First-principles data

[GGA-PBEsol] CsSnSb (P63mc): elastic stiffness c13 = 14.15 GPa, elastic stiffness c33 = 37.17 GPa, elastic stiffness c44 = 15.45 GPa, VRH Poisson's ratio = 0.264, aggregate compressional wave velocity VP = 2.795 km s⁻¹, polycrystalline shear wave velocity = 1.584 km s⁻¹
[GGA-PBEsol] AgCdSr₂ (P2₁/m, #11): V/N = 32.0 A^3/atom
[r²SCAN] In3AlP3As (P3m1), -1.5% biaxial strain in the (0001) plane: average electron effective mass = 0.10 m0
[MVS] L21 Co₂CrGe, -4.5% biaxial strain in the (110) plane, other dimensions held: total magnetic moment per atom = 1.00 μB/atom